Simulation summary

amorphous SiO2 with 4.1 OH per nm², band of the rock of CH3 bonded to Si (mixed with the motion of the slab's own bonds; antisymmetric Si-C stretch of CH3 bonded to Si; the 3rd highest in wavenumber of 3 such; one mode per cell) at the reacting site after the step O-H* + O-SiMe2(NMe2)* → (O)2SiMe2* + HNMe2 (earlier: SiMe2(NMe2)2 binds at O-H and loses NMe2 as HNMe2), 1.5 nm² cell by DFT (PBEsol) (remark: such values missed their lab check in r2SCAN+rVV10; one small patch, and a learned potential made the glass; the product may have lower forms; less sure, as it couples to atoms that were held) → harmonic normal-mode frequency 666 cm⁻¹
clean Si(001)-2×1, band of the Si-Si stretch of Si bonded to three Cl and Si (mixed with the symmetric Si-Cl stretch of Cl bonded to Si; one mode per cell) at the reacting site after the step SiHCl3(g) → SiCl3* + H* (at the two atoms of one dimer (bare Si and bare Si)), 2.4 nm² cell by rev-vdW-DF2 (remark: the product may have lower forms) → harmonic normal-mode frequency 522 cm⁻¹